Calculated properties

Compound & System & Functional & Remark & Segregation energy from an interstitial site in bulk IrAl (negative if bound) [eV] \\
\hline
interstitial N at the Σ3 (112)[1-10] symmetric tilt grain boundary in CsCl-type IrAl & most stable interstitial site, one solute atom per 0.88 nm² & DFT (r2SCAN) & not checked against measurements & -1.93 \\